Q: What does DFT-HSE06 give for TaVSe3 in C2/m?
A: The computed min. direct gap is 0.20 eV.